First-principles data

Hf$_2$TaC$_3$ [I4/mmm] by GGA-PBEsol => bulk modulus K 280 GPa
ZrPtAl [P6$_3$/mmc] by SevenNet-0 (machine-learned potential) => bulk modulus K 152 GPa
BaNiCuSi [P$\bar{6}$m2] by GGA-PBEsol => bulk modulus K 73 GPa
SrCaZn4Bi4 [C2/m] by SevenNet-l3i5 (machine-learned potential) => bulk modulus K 33 GPa
SnWS$_4$ [P2/m] by rVV10 => bulk modulus K 40 GPa
YSc$_3$S$_6$ [Cm] by HSE06+D3(BJ) => bulk modulus K 47 GPa
RuAlO$_4$ [P2$_1$/c] by GGA-PBEsol => bulk modulus K 239 GPa
BaCdSn [P6$_3$mc] by WC => bulk modulus K 40 GPa